* interstitial O in amorphous InGaZnO4 of low density (5.24 g/cm³), at a site where it rests at charge 0 as a peroxide ion, with O bonded to Ga at 1.89 Å, Zn at 2.11 Å, and O bonded to Ga at 1.93 Å, Zn at 2.18 Å: r²SCAN (remark: a learned potential made the glass; not checked against measurements, and a related check on crystals missed; one site in one model) (−2/0) level relative to the valence band maximum 0.39 eV
* the gas-phase oxidative addition Ru(C2H5)Cp(CO) + CH4 → RuH(C2H5)(CH3)Cp(CO): PBE0-D3(BJ)//ωB97X-D3(BJ) (remark: the same calculation in ωB97M-V missed its lab check on activation energies; a lower saddle may exist) relative enthalpy ΔH of the singlet TS in step 2 of 2 at 298 K (separated reactants as zero) 67.5 kJ mol⁻¹
* InP [F4̄3m, No. 216], substitutional Si on the In site at the In-core 90° Shockley partial, Burgers vector 1/6⟨112⟩, line along ⟨110⟩, glide plane (111), core structure: glide set, with the double-period reconstruction, one defect per 16.7 Å of line: HSE06 on r²SCAN geometries (remark: not checked against measurements) stable q (core site, E_F 64% of the way from VBM to CBM) 1 e, ground-state charge of the defect in bulk material away from the dislocation, Fermi level 64% of the gap above the valence band edge 1 e
* Ir_2 cluster on the clean IrO₂(110) surface, best structure from the search, no reaction with the substrate: GGA-PBEsol (remark: the same calculation in r2SCAN+rVV10 missed its lab check; may include a change of the surface itself; the thin slab distorts) E_b/n relative to isolated adatoms (positive = attractive) 1.16 eV, adatom detachment energy (one atom, final state an isolated adatom) 2.33 eV
* C at the Rh/TaN coincidence phase boundary, (111) plane of Rh against the Ta-terminated (0001) plane of WC-type TaN, one solute atom per 1.00 nm², with TaN strained 1.5% and 1.5% to fit a 16:13 surface-cell match at 13.9° rotation: GGA-PBEsol (remark: not checked against measurements; an idealized interface, with no sites tried inside the TaN) minimum segregation energy over all sites, relative to an interstitial site in bulk Rh (negative if bound) -0.71 eV
* amorphous In-Zn oxide (In:Zn = 5:1), O atom (bonded to 3 In and 1 Zn; 3.64 Å from the defect) at an O vacancy (charge +2; the missing O was bonded to 4 In; nearest metals In at 2.1 Å, In at 2.2 Å, In at 2.3 Å, In at 2.3 Å and In at 3.4 Å): r²SCAN (remark: such values missed their lab check; a learned potential made the glass; includes a lasting rearrangement of the glass) ¹⁷O quadrupolar coupling constant C_Q -2.35 MHz, quadrupolar asymmetry parameter η_Q 0.37
* the gas-phase ion-pair formation e⁻ + InCl2(dmp) → InCl2⁻ + dmp⁺ (rearranged) + e⁻, dmp: 3-dimethylaminopropyl: ωB97M-V//ωB97X-D3(BJ) (remark: not checked against measurements) thermochemical threshold E_th(0 K) 5.22 eV
* gas-phase reaction Ta(CH3O)5 → Ta(CH3O)4 + CH3O: a collision-limit estimate on r²SCAN-D4//PBE0-D3(BJ) with Lindemann falloff (remark: not checked against measurements) upper-limit log10 k (k in s⁻¹) at 300 °C with 100 Pa of N₂ as bath gas -17.7
* zinc blende Al0.75Sc0.25N with Si on 18.8% of the cation sites and compensating vacancies on 6.25% of the cation sites, stress-free, one quasi-random Al24Sc12Si9N48 cell: r²SCAN+rVV10 (remark: the same calculation in HSE06 missed its lab check) calculated E_g (counting any defect levels) 2.39 eV
* threefold-coordinated Si atom bonded to one Ge, one O and one Si near the interface of SiO₂ with Si₀.₅Ge₀.₅(001) pseudomorphically strained to Si, 0.7 Å into the Si0.5Ge0.5 from interface 2, total charge 0, reaction: Si• + H2 → Si-H + H: r²SCAN (remark: one path at one site in one model; the released atom ends up bonded, not free; the same calculation in HSE06 missed its lab check) initial-state energy, E_IS, with the lone neutral dangling bond and H₂ in the gas phase as the energy zero 0.52 eV, transition-state energy relative to the isolated neutral dangling bond and gas-phase H₂ 0.92 eV, reaction energy for infinitely separated reactants and products 1.32 eV
* Rh₂CaGe₂ [I4/mmm, No. 139], (100) surface orientation, [010] transport direction, no grain boundaries, purely diffuse surface scattering: r²SCAN + a Boltzmann size-effect model (remark: not checked against measurements; its bulk resistivity comes from a calculation that missed its lab check) 295 K resistivity of a square nanowire, 5 nm × 5 nm cross-section 65.0 μΩ-cm, 295 K resistivity of a square nanowire, 10 nm × 10 nm cross-section 40.6 μΩ-cm, 295 K resistivity of a square nanowire, 20 nm × 20 nm cross-section 28.3 μΩ-cm
* amorphous In-Zn oxide (In:Zn = 1:1), O vacancy (charge +1; the missing O was bonded to 1 In and 2 Zn; nearest metals Zn at 1.7 Å, Zn at 1.9 Å, In at 2.4 Å, In at 3.4 Å and Zn at 3.6 Å): HSE06 on r²SCAN geometries (remark: not checked against measurements; a learned potential made the glass; it may ionize in a larger cell; this form is never the stable one in HSE06) overall ESR hyperfine broadening from In, Ga and H nuclei (standard deviation σ) 16.3 mT, root-mean-square width of the entire electron spin resonance spectrum arising from indium, gallium and hydrogen hyperfine interactions (neglecting the nucleus that broadens it most) 12.6 mT, unpaired-spin participation ratio relative to the cell size (about 160 atoms) 0.042
* amorphous Si2N2O with 1.7 NH2, 3.4 OH and 3.4 NH per nm², band of the symmetric N-H stretch of NH2 bonded to Si (2 modes per cell), 1.2 nm² cell: rev-vdW-DF2 (remark: one small patch, and a learned potential made the glass) d_avg of the bonds involved in the stretching mode 1.021 Å
* amorphous HfO₂ surface with an OH density of 6.7 nm⁻², (cyclopentadienyl)tris(dimethylamido)hafnium adsorbed on a full inhibitor layer of 1,3-dimethylimidazol-2-ylidene (bound by IMe + H* → C5H9N2*; 0.8 per nm²), simulation cell cross-section 1.19 nm²: transition-state theory on optB88-vdW//r²SCAN+rVV10 (remark: not checked against measurements; it binds more strongly between the inhibitors; one patch of a glass that a learned potential made; with estimated vibrations) Arrhenius activation energy for molecular desorption (250 °C) 1.32 eV, log10 of the rate coefficient for molecular desorption in s⁻¹ at 150 °C 8.5, log10 of the rate coefficient for molecular desorption in s⁻¹ at 250 °C 11.4
* vacancy-compensated Be-doped zinc-blende GaN (18.8% of cation sites substituted, 6.25% of N sites vacant), fully relaxed Ga₃₉Be₉N₄₅ supercell, one special quasi-random structure: r²SCAN+rVV10 (remark: not checked against measurements) relative energy (wurtzite phase = 0) 45.7 meV per formula unit
* [Zn(NO₃)(H₂O)₅]+ in water, octahedral, singlet, ligand bound by 1 O; ligand, in any protonation state: nitrate: ωB97M-V/SMD//B3LYP-D4 with no outer waters Zn charge in Knizia's intrinsic atomic orbital scheme 1.57 e, intrinsic atomic orbital (IAO) charge of the NO₃ ligand -0.86 e, average net charge per water ligand from IAO population analysis 0.06 e, max q_IAO(H) 0.436 e
* SiC [P6₃mc, No. 186], substitutional O on the C site at the Si core of the basal 30° Shockley partial dislocation, 4H polytype, Burgers vector 1/3⟨1-100⟩, line along ⟨11-20⟩, glide plane (0001), core structure: glide set, with its core atoms paired along the line, one defect per 12.3 Å of line: HSE06 on r²SCAN geometries (remark: the same calculation in r2SCAN missed its lab check in Si) dislocation binding energy with the Fermi level at the middle of the band gap, positive if attractive, defect charge +2 in the bulk and +1 at the dislocation core 0.48 eV, E_b to the dislocation (q = +2, E_b > 0 attractive) 0.47 eV, E_b to the dislocation (q = +1, E_b > 0 attractive) 1.03 eV, E_b to the dislocation (q = 0, E_b > 0 attractive) 1.72 eV
* bare Cu(111) surface, reaction PhNMe2 → C8H10N* + H* (by C-H scission; PhNMe2 = N,N-dimethylaniline), 0.88 nm² supercell, gas pressure 10 Pa: transition-state theory on rev-vdW-DF2//r²SCAN+rVV10 (remark: this method missed its lab check on sticking probabilities; assumes that the H is carried off) common logarithm of the net per-site reaction rate in s⁻¹ at 150 °C, competition from other reactions ignored -1.6, common logarithm of the net per-site reaction rate in s⁻¹ at 250 °C, competition from other reactions ignored -1.4, common logarithm of the net per-site reaction rate in s⁻¹ at 350 °C, competition from other reactions ignored -1.3, common logarithm of the net per-site reaction rate in s⁻¹ at 450 °C, competition from other reactions ignored -1.2
* monoclinic (P21/c) ZrO2 with Y on 6.25% of the cation sites, Ce on 3.12% of the cation sites and compensating vacancies on 1.56% of the O sites, stress-free, one quasi-random Zr29Y2CeO63 cell: HSE06 on r²SCAN+rVV10 geometries (remark: not checked against measurements) energy of the highest filled state with respect to the polar Pca2_1 phase's, with the anions as the alignment reference 0.01 eV, CBM position referenced to the CBM of the polar Pca21 phase, using anion alignment 0.05 eV
* Br-covered Al(110) at a coverage of 4.4 Br atoms/nm², starting from the clean surface, removal of one surface atom as AlBr(g), 0.90 nm^2 surface supercell: r²SCAN+rVV10 (remark: not checked against measurements; an upper bound) E_removal (easiest site found, any ligands from the surface) 2.59 eV
* interstitial O in amorphous In-Ga-O with an In/Ga atomic ratio of 3/1, site of a peroxide dumbbell at defect charge 0, one O lying 1.96 Å from Ga and 2.20 Å from In, its partner 1.88 Å from Ga and 2.56 Å from In, Fermi level at E_C, half of one O₂ molecule as reference: r²SCAN (remark: a learned potential made the glass; not checked against measurements, and a related check on crystals missed; one site in one model) E_form, charge state 0 0.74 eV, E_form, charge state -2 -0.35 eV
* the 180° domain wall on (10-10) in wurtzite Al0.667Zn0.167Ti0.167N, the zigzag inversion boundary IDB*, one random arrangement of 216 sites: HSE06 on r²SCAN+rVV10 geometries (remark: not checked against measurements) domain wall energy 192 mJ/m², average domain wall migration barrier per unit area for a one-step advance of a flat wall 383 mJ/m²
* In-Ga-Zn oxide (amorphous, 10:1:1 metal atomic ratio), O vacancy (charge +1; the missing O was bonded to 4 In; nearest metals In at 2.2 Å, In at 2.3 Å, In at 2.4 Å and In at 2.7 Å): r²SCAN (remark: not checked against measurements; a learned potential made the glass; it may ionize in a larger cell; this form is never the stable one in HSE06) overall ESR hyperfine broadening from In, Ga and H nuclei (standard deviation σ) 215.8 mT, root-mean-square width of the entire electron spin resonance spectrum arising from indium, gallium and hydrogen hyperfine interactions (neglecting the nucleus that broadens it most) 84.7 mT, unpaired-spin participation ratio relative to the cell size (about 180 atoms) 0.125
* solid Ru(C5Me5)(C10H11) (C10H11 has SMILES [CH2-]C(C)=Cc1ccccc1), molecular crystal in the P21/c structure, primitive cell of 4 formula units: r²SCAN+rVV10//rev-vdW-DF2 (remark: the same calculation in rev-vdW-DF2 missed its lab check on differences between like compounds) static sublimation energy without vibrational contributions 125.4 kJ mol⁻¹, sublimation enthalpy at 298 K from the static energy with a −2RT correction 120.5 kJ mol⁻¹